ferroelectric orthorhombic zirconia, point defect Li_{Zr} by HSE06 (remark: a further charge may be stable) → highest stable charge state 1 e, lowest stable defect charge state -3 e
interstitial Y solute atom in hydrogenated amorphous silicon carbonitride SiCN:H (39% H), +1 charge state, average over supercells by HSE06 on r2SCAN geometries (remark: not checked against measurements; the glass is a bond-switching model; a lower path may be missing) → E_m (10 Å, from lowest-energy site) 3.75 eV
Au (gold) (space group Fm-3m, no. 225), freestanding 0.71-nm-thick (111)-oriented thin film, 3-atomic-layer film with current flowing along [10-1] at 300 K by PBEsol + non-self-consistent spin-orbit coupling on rescaled r2SCAN geometries (remark: not checked against measurements) → ballistic Landauer conductance per unit width at μ − E_F = -0.2 eV 8.52 G₀/nm, ballistic Landauer conductance per unit width at μ − E_F = -0.1 eV 8.94 G₀/nm, ballistic Landauer conductance per unit width at μ − E_F = +0.1 eV 9.31 G₀/nm, ballistic Landauer conductance per unit width at μ − E_F = +0.2 eV 9.25 G₀/nm
(101) surface of α-cristobalite SiO2 at a coverage of 4.9 OCH3 nm⁻², reaction BuSH → SBu* + H* (by S-H scission, opening one of the surface's Si-O bonds; BuSH = butanethiol), 1.63 nm² supercell by r2SCAN+rVV10 (remark: not checked against measurements) → energy change from isolated reactants to adsorbed products, surface annealed 0.99 eV
initially bare a-InGaZnO4 with 12.0 HCl adsorbed per nm², removal of one surface atom as InCl3(g), 1.16 nm² surface cell by HSE06//r2SCAN+rVV10 (remark: not checked against measurements; a rebuilt layer, which a real surface needn't reach; an upper bound; one patch of a glass that a learned potential made) → E_removal (easiest site found, any ligands from the surface) 1.48 eV
clean Co(0001), Cl atom (in Cl2Si; bonded to Si) of reacted SiHCl3 (split into Cl2Si (on Co), H (on Co) and Cl (on Co)), coverage = 1.19/nm2 by r2SCAN ΔSCF on r2SCAN+rVV10 geometries (remark: not checked against measurements; other products may be lower) → ΔE_B(Cl 2p3/2) relative to Si-bonded Cl in SiHCl3 gas with the surface's pre-adsorption work function added -2.66 eV, initial-state Cl 2p3/2 chemical shift referenced to Si-bonded Cl in the free SiHCl3 molecule, after adding the surface's pre-adsorption work function -0.09 eV, screening term in ΔE_B(Cl 2p3/2) relative to Si-bound Cl in SiHCl3(g), with the adsorbate-free work function φ added to the Fermi-referenced E_B -2.57 eV
Si(110) slab with H atoms on the remaining surface sites, band of the symmetric Si-H stretch of SiH3 bonded to Ge (2 modes per cell) at the reacting site after the step Si2H6(g) → SiH3* + SiH3* (at two bonded surface atoms (bare Ge and bare Ge)), cell area 1.3 nm² by r2SCAN+rVV10 (remark: the product may have lower forms) → lowest harmonic frequency in the band 2189 cm⁻¹, maximum harmonic wavenumber among the band's modes 2195 cm⁻¹, harmonic frequency ω seen with the IR field perpendicular to the surface plane 2195 cm⁻¹, harmonic wavenumber ν̃ probed by an in-plane electric field 2189 cm⁻¹
gas-phase reaction HfBr2 → HfBr + Br by CCSD(T)//PBE0-D3(BJ) (remark: not checked against measurements; spin-orbit coupling is treated only roughly) → bond dissociation enthalpy (BDE) at 298 K 455.5 kJ/mol